Relaxed structures from a DFT study of an N vacancy near the interface of SiO2 on the polar faces of Al0.25Ga0.75N

They can include metastable forms and reference structures, such as a clean host or a free molecule. Learned potentials proposed many of the starting structures, and made any amorphous part.

A periodic cell (Al40Ga118H12N149O146Si66, net moment 1 μB), relaxed in HSE06:
531
Lattice="11.0371 11.4701 0 -11.9201 11.4701 0 0.8757 -0.6175 24.9292" pbc="T T T"
N 2.29 8.819 0.433
N -2.984 7.169 0.494
N -3.421 18.634 0.491
N 1.861 20.297 0.458
N 4.624 11.039 0.591
N -6.853 11.053 0.601
N -2.08 4.143 0.695
N 3.295 5.702 0.719
N 0.158 6.432 0.71
N -6.055 7.922 0.701
N 5.435 7.908 0.673
N -2.511 15.614 0.696
N -5.675 16.346 0.747
N 2.856 17.17 0.734
N -0.276 17.903 0.719
N 5.797 16.349 0.757
N -1.11 1.122 0.946
N 1.033 3.381 0.858
N -0.72 9.553 0.855
N -3.691 10.311 0.859
N 7.778 10.312 0.863
N -10.037 11.873 0.879
N 1.458 11.87 0.888
N -4.687 13.362 0.881
N 6.776 13.353 0.891
N 0.599 14.848 0.871
N -1.167 21.024 0.859
N -1.537 12.593 0.951
N 3.693 14.133 0.982
N -7.783 14.151 0.96
Ga -1.184 7.703 1.237
Ga -7.384 9.29 1.225
Ga 4.09 9.265 1.183
Ga -1.624 19.171 1.239
Ga -0.327 4.686 1.342
Ga -3.451 5.398 1.255
Ga 1.92 7.016 1.263
Ga -4.258 8.502 1.314
Ga 7.221 8.497 1.304
Al -10.426 10.053 1.289
Al 1.058 10.052 1.285
Ga -8.174 12.306 1.323
Ga -3.887 16.864 1.252
Ga 1.484 18.49 1.277
Ga 2.789 3.96 1.427
Al 5.022 6.156 1.369
Al -1.987 10.845 1.447
Ga -5.124 11.544 1.361
Ga 6.335 11.533 1.375
Ga 3.322 12.282 1.36
Ga -2.9 13.852 1.419
Ga 8.565 13.85 1.416
Ga 2.354 15.425 1.442
Ga -0.759 16.155 1.351
Al 4.579 17.632 1.386
Al 0.591 1.643 1.466
Al 9.481 10.844 1.45
Al 0.165 13.108 1.479
Ga -6.007 14.626 1.505
Ga 5.466 14.628 1.514
N -3.444 5.447 3.245
N 1.961 6.989 3.25
N -1.204 7.715 3.216
N 4.088 9.149 3.15
N -7.373 9.223 3.227
N 1.106 9.976 3.203
N -3.881 16.911 3.242
N -1.645 19.183 3.218
N 0.657 21.446 3.207
N 0.623 1.635 3.328
N -0.314 4.68 3.287
N 5.01 6.193 3.27
N -4.318 8.48 3.262
N 7.159 8.475 3.255
N -2.03 10.789 3.319
N 9.433 10.786 3.325
N 6.31 11.544 3.33
N -5.143 11.551 3.309
N -8.193 12.317 3.293
N 3.326 12.281 3.336
N 0.207 13.099 3.342
N -0.744 16.153 3.295
N 4.566 17.685 3.285
N 1.533 18.477 3.263
N 2.807 3.984 3.361
N -2.935 13.867 3.361
N 8.525 13.867 3.358
N -6.006 14.662 3.416
N 5.469 14.674 3.424
N 2.376 15.456 3.374
Al 5.421 7.966 3.839
Ga 1.028 3.429 3.944
Ga -2.092 4.204 3.924
Al 3.262 5.737 3.899
Ga 0.16 6.471 3.871
Ga -2.964 7.219 3.895
Al -6.055 7.986 3.868
Al 2.38 8.737 3.853
Ga -0.69 9.495 3.862
Ga -3.814 10.269 3.918
Ga 7.642 10.268 3.922
Ga -6.903 11.015 3.921
Ga -9.971 11.791 3.878
Ga 1.539 11.783 3.902
Ga -1.58 12.586 3.935
Ga 9.877 12.588 3.929
Ga -7.795 14.117 3.946
Ga -2.523 15.675 3.928
Al -5.595 16.433 3.916
Al 5.879 16.445 3.926
Al 2.824 17.213 3.915
Ga -0.275 17.946 3.878
Ga -3.407 18.685 3.892
Al 1.942 20.224 3.886
Ga -1.143 20.965 3.863
Ga 4.573 10.898 4.003
Ga -4.702 13.334 3.971
Ga 6.758 13.335 3.967
Ga 3.689 14.106 3.965
Ga 0.598 14.899 3.955
N 3.233 5.75 5.804
N 0.186 6.451 5.846
N -2.95 7.253 5.848
N -6.061 8.033 5.78
N 5.425 7.996 5.757
N 2.397 8.731 5.786
N -0.689 9.519 5.81
N -9.984 11.811 5.823
N 1.569 11.815 5.849
N -5.589 16.433 5.812
N 5.889 16.459 5.821
N 2.791 17.24 5.817
N -3.401 18.723 5.845
N 1.958 20.216 5.813
N -1.16 20.988 5.813
N 0.994 3.442 5.875
N -2.036 4.222 5.871
N -3.848 10.311 5.875
N 7.572 10.332 5.886
N -6.878 11.01 5.886
N -1.576 12.582 5.869
N 9.872 12.584 5.865
N -4.718 13.306 5.905
N 6.75 13.337 5.904
N -7.803 14.116 5.885
N 3.675 14.158 5.899
N 0.558 14.918 5.885
N -2.475 15.687 5.873
N -0.256 17.926 5.853
Ga 2.781 3.953 6.447
Al -0.293 4.699 6.448
Al 1.928 6.974 6.41
Al 4.141 9.227 6.353
Al -7.337 9.258 6.448
Ga 1.072 10.045 6.447
Ga -2.037 10.783 6.445
Ga 9.415 10.787 6.446
Al 1.485 18.46 6.422
Ga 0.615 1.621 6.467
Ga -3.395 5.474 6.516
Ga 5.013 6.228 6.491
Ga -1.168 7.75 6.453
Ga -4.301 8.511 6.495
Ga 7.167 8.509 6.489
Al -5.15 11.556 6.482
Al 6.318 11.627 6.52
Ga -8.221 12.309 6.475
Ga 3.376 12.323 6.524
Ga 0.21 13.09 6.474
Ga -2.924 13.865 6.453
Ga 8.548 13.881 6.455
Ga -6.017 14.65 6.483
Ga 5.451 14.681 6.495
Ga 2.337 15.446 6.462
Al -0.735 16.168 6.453
Ga -3.84 16.935 6.511
Ga 4.57 17.727 6.502
Ga -1.62 19.215 6.457
Ga 0.606 21.505 6.451
N -0.292 4.673 8.332
N 1.937 6.97 8.313
N 4.191 9.265 8.285
N -0.737 16.143 8.337
N 1.487 18.441 8.326
N 0.647 1.582 8.411
N 2.811 3.922 8.383
N -1.199 7.776 8.399
N -7.3 9.236 8.362
N -10.416 10.099 8.416
N 1.068 10.102 8.411
N -2.037 10.771 8.382
N 9.435 10.773 8.38
N -5.159 11.581 8.377
N 6.324 11.588 8.395
N -8.249 12.358 8.43
N 0.206 13.056 8.416
N -2.941 13.859 8.372
N 8.535 13.863 8.373
N -6.054 14.702 8.437
N 5.423 14.712 8.45
N 2.366 15.406 8.398
N -1.646 19.246 8.402
N -3.441 5.452 8.469
N -6.417 6.255 8.497
N 5.062 6.253 8.482
N -4.343 8.487 8.459
N 7.136 8.488 8.451
N 3.217 12.386 8.492
N -3.885 16.918 8.463
Ga 0.12 6.47 8.926
Ga 2.394 8.777 8.877
Al -7.803 14.15 8.932
Ga -0.325 17.939 8.934
Ga 1.94 20.239 8.91
Ga 1.033 3.394 9.028
Ga -2.06 4.174 9.014
Ga 3.28 5.687 9.015
Ga -3.817 10.287 8.995
Ga 7.661 10.284 9
Ga -6.916 11.045 9.018
Ga 4.554 11.062 9.01
Al -9.966 11.844 9.037
Al 1.504 11.848 9.046
Ga -1.61 12.577 8.965
Ga 9.866 12.578 8.967
Ga -4.711 13.383 9.015
Ga 6.767 13.402 9.03
Al 3.672 14.173 8.957
Ga 0.591 14.868 9.036
Ga -2.504 15.639 9.011
Ga 2.835 17.168 9.032
Ga -2.962 7.247 9.1
Al -6.054 8.015 9.148
Al 5.422 8.021 9.118
Ga -0.698 9.541 9.066
Al -5.599 16.427 9.128
Al 5.881 16.435 9.14
Ga -3.408 18.712 9.097
Ga -1.146 21.012 9.068
N 0.162 6.495 10.85
N 2.372 8.701 10.814
N -7.834 14.2 10.769
N 3.645 14.216 10.793
N 1.917 20.168 10.847
N -2.042 4.113 10.924
N -3.782 10.297 10.912
N 7.693 10.298 10.914
N -1.621 12.591 10.869
N 9.856 12.592 10.868
N -2.488 15.58 10.922
N -0.288 17.965 10.857
N 0.993 3.314 10.974
N 3.206 5.729 10.997
N -2.94 7.249 11.039
N -6.948 11.027 11.007
N 4.53 11.026 11.002
N -9.931 11.863 10.989
N 1.539 11.858 10.996
N -4.666 13.389 10.963
N 6.813 13.394 10.973
N 0.55 14.785 10.98
N 2.761 17.205 11.016
N -3.389 18.717 11.036
Al 1.884 6.966 11.138
N -6.134 8.087 11.14
N 5.34 8.088 11.114
N -0.649 9.582 11.065
N -5.607 16.407 11.089
N 5.875 16.412 11.101
N -1.097 21.055 11.066
Al 1.432 18.433 11.167
Al 0.546 1.544 11.545
Ga -0.277 4.681 11.514
Ga 1.178 10.048 11.547
Ga -2.043 10.836 11.531
Ga 9.431 10.838 11.535
Ga -5.126 11.587 11.51
Ga 6.349 11.591 11.512
Ga -8.121 12.472 11.477
Ga 3.348 12.472 11.454
Al -2.899 13.843 11.541
Al 8.583 13.846 11.545
Ga -0.725 16.149 11.515
Ga 2.749 3.899 11.637
Al 3.943 9.338 11.642
Ga -10.308 10.056 11.55
Al 0.103 13.016 11.55
Ga -6.1 14.556 11.568
Ga 5.381 14.562 11.591
Ga -3.315 5.415 11.66
Ga -1.143 7.743 11.728
Ga -4.258 8.548 11.676
Ga 7.215 8.547 11.668
Al -7.537 9.34 11.654
Ga 2.301 15.375 11.657
Ga -3.76 16.881 11.656
Ga -1.592 19.213 11.729
Ga 4.972 6.225 11.782
Ga 4.531 17.696 11.799
O -6.839 13.473 13.027
O 4.652 13.479 13.04
O -8.776 9.721 13.111
O 2.687 9.699 13.095
O 0.23 0.944 13.157
H 2.807 3.798 13.161
O -0.099 5.155 13.249
H -0.932 7.854 13.247
O -0.211 12.428 13.164
O -2.609 13.61 13.232
O 8.875 13.608 13.234
H 2.344 15.274 13.18
O -0.542 16.624 13.249
H -1.388 19.328 13.248
O -4.987 11.4 13.279
O 6.49 11.401 13.28
O -2.784 5.259 13.375
O -3.947 8.924 13.442
O 7.519 8.922 13.436
O -3.227 16.729 13.371
O 4.972 6.073 13.611
O 4.532 17.532 13.627
O -2.397 11.049 13.712
O 9.076 11.045 13.715
Si -1.626 12.56 13.94
Si 9.855 12.554 13.94
Si -3.978 10.416 14.025
Si 7.492 10.412 14.025
Si -1.396 5.242 14.184
Si -1.84 16.711 14.183
Si -6.712 13.746 14.639
Si 4.772 13.753 14.648
O 3.281 7.701 14.679
Si -8.467 9.275 14.692
Si 3.001 9.277 14.686
O 2.83 19.165 14.67
O -5.541 14.888 14.784
O 5.94 14.898 14.789
O -7.085 10.044 14.937
O 4.369 10.075 14.919
Si 4.146 6.356 14.965
Si 3.7 17.825 14.973
O -8.187 14.179 15.142
O -1.308 4.004 15.214
O 3.01 5.22 15.23
O -1.388 6.551 15.174
O 3.295 14.181 15.152
O -1.751 15.474 15.214
O 2.563 16.691 15.243
O -1.832 18.02 15.172
O -0.843 1.46 15.472
O -4.548 10.485 15.548
O 6.915 10.472 15.546
O -1.292 12.932 15.474
O -6.306 12.488 15.551
O 5.185 12.497 15.563
O 1.162 3.232 15.679
O 0.72 14.699 15.683
Si 2.694 3.745 15.816
O -9.598 9.555 15.815
O 1.866 9.552 15.806
Si 2.251 15.212 15.823
O -3.724 5.585 15.902
Si -6.092 10.923 15.857
Si 5.375 10.926 15.853
O -4.164 17.047 15.9
Si -0.403 2.95 15.999
Si -0.847 14.42 16
Si -4.793 15.535 16.077
Si 6.686 15.543 16.081
O -6.427 6.561 16.34
O 5.059 6.555 16.331
Si -2.53 6.662 16.293
Si -2.973 18.128 16.291
O -2.843 8.256 16.532
O 8.638 8.253 16.53
O -0.567 9.651 16.656
O -3.774 14.471 16.738
O 7.707 14.479 16.738
O -1.001 21.114 16.651
Si 0.962 9.392 17.159
O -5.98 15.724 17.166
O 5.499 15.73 17.17
Si 0.527 20.86 17.162
O 2.977 3.788 17.384
Si -2.012 9.384 17.361
Si 9.473 9.382 17.356
O -6.552 10.581 17.358
O 4.905 10.574 17.35
O 2.531 15.256 17.392
O -0.846 3.047 17.565
O -2.878 10.729 17.643
O 8.61 10.731 17.631
O -1.29 14.518 17.567
Si 5.595 5.752 17.669
O -2.011 6.17 17.745
Si 5.151 17.226 17.675
O -2.453 17.637 17.744
O 1.076 7.936 17.911
O 0.642 19.404 17.912
Si -2.399 2.959 18.073
Si -2.842 14.426 18.073
O -10.048 10.533 18.235
O 1.433 10.536 18.227
O -4.557 6.271 18.502
O 6.922 6.268 18.497
Si 3.13 4.604 18.745
O 4.388 5.629 18.726
O 3.946 17.099 18.733
Si 2.689 16.074 18.752
Si -3.045 5.769 18.926
O -1.604 8.906 18.857
Si -6.534 11.014 18.913
Si 4.94 11.009 18.905
O -3.03 13.05 18.873
O 8.444 13.05 18.867
Si -3.487 17.237 18.924
O -2.041 20.378 18.853
O 1.827 5.537 18.969
Si -3.443 11.504 18.973
Si 8.036 11.502 18.959
O 1.387 17.007 18.979
O -2.885 4.157 19.065
O -7.427 12.357 19.112
O 4.055 12.356 19.113
O -3.331 15.625 19.063
O -5.013 11.404 19.203
O 6.466 11.393 19.179
Si 1.383 7.061 19.27
Si 0.946 18.533 19.274
O 3.39 3.423 19.803
O -7.023 9.727 19.791
O 4.454 9.725 19.789
Si -10.23 11.088 19.76
Si 1.249 11.089 19.754
O 2.952 14.893 19.808
O 2.109 1.165 19.967
O 2.614 7.802 20.004
O 1.671 12.635 19.965
O 2.174 19.276 20.011
Si -8.331 13.317 20.074
Si 3.152 13.316 20.076
Si -1.517 9.836 20.189
Si 9.958 9.836 20.187
O -0.28 10.862 20.178
O 11.198 10.858 20.187
O -2.567 6.487 20.285
O 0.101 6.887 20.268
O -2.807 10.784 20.279
O 8.669 10.785 20.267
O -3.007 17.954 20.283
O -0.339 18.365 20.269
Si -8.203 9.098 20.717
Si 3.272 9.095 20.711
O 2.146 10.249 20.797
O -9.329 10.252 20.805
Si -1.289 7.12 21.055
Si -1.731 18.592 21.052
O -1.428 8.712 21.325
O -1.882 20.182 21.323
O -7.573 13.353 21.496
O 3.911 13.354 21.497
O -6.131 11.207 22.107
O 5.356 11.212 22.102
O -7.837 8.649 22.24
O 3.632 8.648 22.237
O -1.383 6.457 22.563
Si -6.675 12.624 22.599
Si 4.81 12.626 22.599
O -1.815 17.93 22.561
O 5.36 4.182 23.234
O 1.547 7.309 23.246
O -5.332 8.629 23.183
O 6.151 8.626 23.164
O 4.922 15.667 23.236
O -0.001 4.276 23.298
O 2.762 4.704 23.345
O -0.439 15.75 23.299
O 1.128 18.772 23.262
O -1.267 1.911 23.394
O -2.696 4.094 23.398
O -4.076 6.253 23.41
O -5.481 13.401 23.377
O -1.697 13.379 23.396
O 5.999 13.407 23.381
O -3.131 15.555 23.395
O 2.325 16.164 23.359
O -4.506 17.714 23.384
O 1.549 0.862 23.525
O 4.694 6.598 23.539
Si 2.692 8.374 23.549
Ga -5.452 10.368 23.54
Ga 6.027 10.364 23.533
O 1.121 12.344 23.541
O -2.742 8.325 23.581
O 8.735 8.321 23.589
O -3.708 10.898 23.593
O 7.769 10.897 23.589
O 4.239 18.077 23.564
Si 2.271 19.839 23.56
Ga 1.197 5.566 23.683
Si -2.52 6.74 23.683
O -9.454 9.853 23.689
O 2.019 9.864 23.684
O -1.134 10.341 23.65
O 10.34 10.336 23.652
O -7.794 12.125 23.74
O 3.696 12.126 23.74
Ga -4.895 15.174 23.727
Ga 6.58 15.177 23.735
Ga 0.764 17.032 23.694
Si -2.955 18.206 23.679
Si -1.267 3.454 23.807
Si 4.214 5.069 23.847
Si 6.166 7.22 23.83
Si -1.701 14.922 23.808
Ga -0.197 0.581 23.894
Si -5.325 7.228 23.855
Ga -0.624 12.053 23.9
Si 3.773 16.539 23.861
Si -2.606 9.848 24.021
Si 8.867 9.846 24.024
Si -9.196 11.405 24.051
Si 2.296 11.411 24.059
H 1.935 2.741 24.764
H 0.098 9.038 24.765
H -3.845 12.713 24.787
H 7.611 12.7 24.796
H 1.503 14.205 24.777
H -0.348 20.51 24.77
H 4.654 13.532 24.897
H -6.812 13.568 24.877
